- isolated neutral H–Sc atom pair, lowest state found, E(AB) − E(A) − E(B): scalar-relativistic CCSD(T) (remark: not checked against measurements) interaction potential at an internuclear distance of 1.2 Å 0.740 eV, interaction potential at an internuclear distance of 1.3 Å -0.493 eV, interaction potential at an internuclear distance of 1.4 Å -1.320 eV
- isolated neutral V–Cs atom pair, lowest state found, E(AB) − E(A) − E(B): scalar-relativistic ωB97M-V (remark: not checked against measurements) interaction potential at an internuclear distance of 0.7 Å 647.6 eV, interaction potential at an internuclear distance of 0.8 Å 409.3 eV, interaction potential at an internuclear distance of 0.9 Å 269.5 eV, interaction potential at an internuclear distance of 1 Å 178.4 eV, interaction potential at an internuclear distance of 1.1 Å 117.5 eV, interaction potential at an internuclear distance of 1.2 Å 79.46 eV
- isolated neutral C–Si atom pair, lowest state found, E(AB) − E(A) − E(B): scalar-relativistic CCSD(T) (remark: not checked against measurements) interaction potential at an internuclear distance of 0.7 Å 86.19 eV, interaction potential at an internuclear distance of 0.8 Å 55.23 eV, interaction potential at an internuclear distance of 0.9 Å 35.07 eV, interaction potential at an internuclear distance of 1 Å 20.91 eV, interaction potential at an internuclear distance of 1.1 Å 11.05 eV, interaction potential at an internuclear distance of 1.4 Å -1.591 eV
- isolated neutral Zn–Tl atom pair, lowest state found, E(AB) − E(A) − E(B): scalar-relativistic LDA (remark: not checked against measurements) interaction potential at an internuclear distance of 0.35 Å 8445.6 eV, interaction potential at an internuclear distance of 0.4 Å 5791.4 eV, interaction potential at an internuclear distance of 0.45 Å 4095.7 eV, interaction potential at an internuclear distance of 0.5 Å 2939.5 eV, interaction potential at an internuclear distance of 0.6 Å 1546.9 eV, interaction potential at an internuclear distance of 0.7 Å 865.0 eV
- isolated neutral Zn–Xe atom pair, lowest state found, E(AB) − E(A) − E(B): scalar-relativistic Hartree-Fock (remark: not checked against measurements) interaction potential at an internuclear distance of 0.3 Å 9722.6 eV, interaction potential at an internuclear distance of 0.35 Å 6555.0 eV, interaction potential at an internuclear distance of 0.4 Å 4621.1 eV, interaction potential at an internuclear distance of 0.45 Å 3257.4 eV, interaction potential at an internuclear distance of 0.5 Å 2334.9 eV, interaction potential at an internuclear distance of 0.6 Å 1299.7 eV
- an isolated pair of neutral Li and Zr atoms, lowest electronic state found, relative to the separate atoms: scalar-relativistic PBE0 (remark: not checked against measurements) interaction potential at an internuclear distance of 1.4 Å 5.660 eV, interaction potential at an internuclear distance of 1.5 Å 3.915 eV, interaction potential at an internuclear distance of 1.6 Å 2.793 eV, interaction potential at an internuclear distance of 1.8 Å 1.386 eV, interaction potential at an internuclear distance of 2 Å 0.366 eV, interaction potential at an internuclear distance of 2.2 Å -0.256 eV
- isolated neutral Cu–Xe atom pair, lowest state found, E(AB) − E(A) − E(B): scalar-relativistic MP2 (remark: not checked against measurements) interaction potential at an internuclear distance of 0.3 Å 9475.3 eV, interaction potential at an internuclear distance of 0.5 Å 2267.8 eV, interaction potential at an internuclear distance of 0.9 Å 269.7 eV, interaction potential at an internuclear distance of 1 Å 165.2 eV, interaction potential at an internuclear distance of 1.1 Å 103.4 eV, interaction potential at an internuclear distance of 1.2 Å 65.98 eV
- isolated neutral K–Ru atom pair, lowest state found, E(AB) − E(A) − E(B): scalar-relativistic CCSD(T) (remark: not checked against measurements) interaction potential at an internuclear distance of 0.3 Å 5888.1 eV, interaction potential at an internuclear distance of 0.35 Å 4051.0 eV, interaction potential at an internuclear distance of 0.4 Å 2808.4 eV, interaction potential at an internuclear distance of 0.45 Å 2015.4 eV, interaction potential at an internuclear distance of 0.5 Å 1487.2 eV, interaction potential at an internuclear distance of 0.6 Å 858.9 eV